When Nb5Ge (P2/m, monoclinic) is calculated with DFT-LDA, the N(E) within ~0.4 eV of EF is 0.863 states/eV per atom.
When ordered WReTe0.5S0.5Se3 (Pm, monoclinic) is calculated with DFT-LDA, the N(E) within ~0.4 eV of EF is 0.381 states/eV per atom.
When MoIr5 (P2/m, monoclinic) is calculated with OFR2, the N(E) within ~0.4 eV of EF is 0.701 states/eV per atom.
We ran GGA-PBEsol on AuSn2Bi3 (Cc, monoclinic) and found that its N(E) within ~0.4 eV of EF is 0.263 states/eV per atom and its maximum phonon frequency at Γ (simulation cell) is 148.1 cm⁻¹.
We ran optB88-vdW on TiTaSi (P4/nmm, tetragonal) and found that its N(E) within ~0.4 eV of EF is 0.609 states/eV per atom.
When Sr4PtPd (P-1, triclinic) is calculated with r2SCAN meta-GGA, the N(E) within ~0.4 eV of EF is 0.470 states/eV per atom.
We ran mBEEF on WTiMo2Te8 (Pmm2, orthorhombic) (pressurized to 2 GPa) and found that its N(E) within ~0.4 eV of EF is 0.401 states/eV per atom.
When VMoSi2Ge2 (Cm) is calculated with HSE06 hybrid DFT, the N(E) within ~0.4 eV of EF is 0.287 states/eV per atom, the maximum phonon frequency at Γ (simulation cell) is 364.0 cm⁻¹ and the energy of mixing ΔE_mix (reference states: VMoSi4 and VMoGe4, both in space group C2/m) is 27.11 meV/atom.
When Y6Ge3Se2S (C2/m, monoclinic) is calculated with r2SCAN+D3(BJ)-ATM, the N(E) within ~0.4 eV of EF is 0.218 states/eV per atom.
When TaWIr10 (C2/m, monoclinic) is calculated with GGA-PBEsol, the N(E) within ~0.4 eV of EF is 0.638 states/eV per atom, the Hill shear modulus is 226.0 GPa, the Hill Young's modulus EH is 562.9 GPa, the Voigt-Reuss-Hill Poisson ratio ν_VRH is 0.245, the longitudinal acoustic velocity (polycrystalline average) is 5.514 km s⁻¹ and the S-wave velocity of the polycrystalline material is 3.204 km s⁻¹.
When Sr2SnSiGe (Pm, monoclinic) is calculated with GGA-PBEsol, the N(E) within ~0.4 eV of EF is 0.398 states/eV per atom, the maximum phonon frequency at Γ (simulation cell) is 342.9 cm⁻¹ and the energy of mixing ΔE_mix (reference states: Sr2SnGe2 and Sr2SnSi2, both in space group Cmmm) is 3.036 meV/atom.
We ran r2SCAN meta-GGA on TaNb2Cu6In3 (Cmmm, orthorhombic) and found that its N(E) within ~0.4 eV of EF is 0.455 states/eV per atom.